DFT results

r²SCAN gives Nb substituting for Al in Heusler TiCo2Al in Fm-3m (12.5% Nb) a lattice parameter along the a axis of 5.847 angstrom, an average nearest-neighbor distance at the 8-coordinate dopant site of 2.514 angstrom and a per-atom volume change ΔV/V0 of 2.507 %. PBEsol predicts that the (100) surface of In2TeS4 in I4/m (7.3 Å film) has an ionization potential of 5.9 eV. HISS predicts that a CdHg2Zn2Se5(11-20) slab in R3m (8.4 Å thick film) has a theoretical band gap of 2.2 eV. r²SCAN predicts that a film, in (11-20) orientation, of Pt2PdTe6 (~10 Å thick ({10-10} of the parent hexagonal lattice)) (remark: doubtful) has an average DOS within approximately ±0.2 eV of the Fermi level of 0.313 states/eV per atom. r2SCAN+rVV10 gives a zinc telluride(11-20) slab in P6_422 (11.4 Å thick film) an ionization potential of 5.0 eV. As measured, ZnTe (phase not stated) has an ionisation energy of 5.76 eV (photothreshold). r²SCAN gives an Ir4Rh3(101) slab in I4/mmm (8.0 Å thick film) an average nearest-neighbor distance of 2.596 angstrom, an extent of the slab's atomic coordinates along the surface normal of 7.360 angstrom and a smallest interatomic separation of 2.560 angstrom. HSE06 gives a Cd3Zn3S4Se2(100) slab in C2 (18.1 Å thick film) a theoretical direct band gap of 2.550 eV. PBEsol predicts that a film, in (101) orientation, of ScZrSe (ca. 10 Å thick, in the ordered crystal's own setting, outermost Sc sites occupied by Ge) has an average DOS within approximately ±0.2 eV of the Fermi level of 0.949 states/eV per atom. SOGGA gives Ca2CuAgTe2F2 in P-4m2 (remark: doubtful) a reciprocal of the direction-averaged inverse hole effective mass of 0.421 m_0. PET-OMat-S (machine-learned potential) gives Se replacing I in Sr4AuN2I in R-3m (sublattice concentration 1/4) a substitutional energy of 0.6 eV. PBEsol gives a dimolybdenum carbide(110) slab in Pbcn (11.1 Å thick film) a WF of 3.9 eV. Measurements on Mo2C (phase not stated) find a work function of 4.74 eV. PET-OMAD-S (machine-learned potential) gives a neutral Ir-on-Mg antisite in MgNb2Ir3 in P4/mmm (24-atom cell, from the pure elements) a ΔEf of 1.4 eV. r2SCAN+D3(BJ) gives neutral interstitial F in SrRuIrO6 in P312 (27-atom cell, μi = μi(pure element)) (remark: doubtful) a ΔEf of -0.7 eV. PBEsol gives LaPdGa2Al4 in P4/mmm (remark: doubtful) an average DOS within approximately ±0.4 eV of the Fermi level of 0.224 states/eV per atom. PBEsol predicts that a Ca4Pd2N(100) slab in I4/mmm (7.0 Å thick film) has a specific surface energy of 0.7 J m⁻². PET-OMAD-S (machine-learned potential) predicts that Au2In3 in P6_3/mmc has an elastic tensor component C44 of 22.06 GPa, a Poisson's ratio from the Hill-averaged bulk and shear moduli of 0.406, a longitudinal acoustic velocity (polycrystalline average) of 2.907 km/s, a transverse wave speed cT in a polycrystalline solid of 1.157 km/s and a Debye temperature from elastic wave velocities of 137.5 K.